Calculated properties

At the DFT (r2SCAN) level, W_Zr in NbZr3Hf3N8 [R-3m] (1 out of 6) shows a density of states within about 0.4 eV of the Fermi level of 0.255 states/eV per atom.
According to DFT (PBEsol), the Pt2Ta (001) surface [I4/mmm] (12.6 Å thick layer) has a surface energy of 2.55 J/m².
According to WC, Cr3W5N8 [P3m1] has a density of states within about 0.4 eV of the Fermi level of 0.502 states/eV per atom, a spin polarisation near the Fermi level of 22.33 % and a largest spin moment on one atom of 1.885 μB.
At the hybrid DFT (HSE06) level, Fe substituting for Ga (site 5 of 5) in ScGa5Al2N8 [Cm] (1 in 10) shows a substitution energy of 1.10 eV.
According to DFT (PBEsol), In5N2P2Sb [I-4m2] has a lowest optical phonon at the zone centre (negative if imaginary) of 31.53 cm⁻¹.
At the SG4 level, Li_Ru in WC-type RuB (1 out of 18) (remark: doubtful: it includes the strain energy of another functional's geometry) shows a substitution energy of 2.51 eV.
At the mBEEF level, vanadium incorporated on the Pt sublattice in CuAu-I-type MnPt (1 out of 16) shows a density of states within about 0.4 eV of the Fermi level of 0.436 states/eV per atom, a spin polarisation near the Fermi level of 7.61 %, a net spin moment of the cell of 2.745 μB and a largest spin moment on one atom of 3.934 μB.
At the PET-OMat-S (machine-learned potential) level, Au8Rh [I4/mmm] shows an energy of formation of 0.04 eV per atom.
According to MACE-MPA-0 (machine-learned potential), Al6Fe2Cr3 [Immm] has an energy of formation of -0.04 eV per atom.
According to PET-MAD-S 1.6 (machine-learned potential), Zr_Y in AlGa4Au3Y2 [C222] (1 out of 6) has a substitution energy of 1.45 eV.
According to OFR2, Sb_S (site 2 of 7) in WTa3S7Se [Cm] (1 out of 21) has a density of states within about 0.4 eV of the Fermi level of 0.508 states/eV per atom.
At the SevenNet-l3i5 (machine-learned potential) level, PtIr4V5 [P4/mmm] shows a volume of 14.1 Å³ per atom.
According to HISS, the MnMoSc2 (110) surface [P4mm] (6.4 Å thick layer) has a density of states within about 0.2 eV of the Fermi level of 0.591 states/eV per atom.
At the DFT (r2SCAN) level, Li_i^{×} in Al2Ga3N2P3 [I-4m2] (50-atom cell, μ_i = μ_i(pure element)) shows a defect formation energy of -0.31 eV.
According to DFT (PBEsol), PtMoTiTa [I4/mmm] has a bulk modulus of 228 GPa.
According to hybrid DFT (HSE06), the V (111) surface [Im-3m] (3.4 Å thick layer) (remark: doubtful: it includes the strain energy of another functional's geometry) has a surface energy of 2.53 J/m². Measurements on V (bcc, Im-3m) find a mean surface energy of 2.5 J/m².
At the PBEsol+D3(BJ) level, CaZnP [C2/m] shows a mean electron mass of 0.43 electron masses.
According to DFT (PBEsol), Bi_Sb in Y4SiSb2 [I-42d] (1 out of 8) has a substitution energy of 0.57 eV.
At the TM level, the (100) surface of NbMoN [P4/nmm] (7.7 Å film) (remark: doubtful: it includes the strain energy of another functional's geometry) shows a surface energy of 3.51 J/m².
At the hybrid DFT (HSE06) level, Ti23SbAl8C16 [P3m1] shows a density of states within about 0.4 eV of the Fermi level of 0.249 states/eV per atom.
According to PET-MAD-S 1.6 (machine-learned potential), the In6Y (101) surface [P4/nbm] (7.7 Å thick layer) has a surface energy of 0.49 J/m².
According to hybrid DFT (HSE06), the (110) surface of Hf2NbGa [P4/mmm] (4.9 Å film) has a computed band gap of 0.00 eV.
According to DFT (PBEsol), the RuMnTa2 (110) surface [P4/mmm] (6.5 Å thick layer) has a density of states within about 0.2 eV of the Fermi level of 0.845 states/eV per atom and a largest spin moment on one atom of 0.000 μB.
At the PET-MAD-S 1.6 (machine-learned potential) level, AuAgCs2Te2 [P-6m2] shows a volume of 37.1 Å³ per atom.